{"formula": "Zn6S2TeSe3", "sg": "P1", "xc": "N12-SX", "remark": "doubtful: it includes the strain energy of another functional's geometry", "enthalpy of mixing ΔH_mix from the Cc end members Zn3SSe2 and Zn3STe2 [meV/atom]": 9.336}
{"formula": "S1 Se1 Te1 Zn3", "sg": "#9", "xc": "r²SCAN+D4", "remark": "doubtful: it includes the strain energy of another functional's geometry", "enthalpy of mixing ΔH_mix from the Cc end members Zn3SSe2 and Zn3STe2 [meV/atom]": 8.959}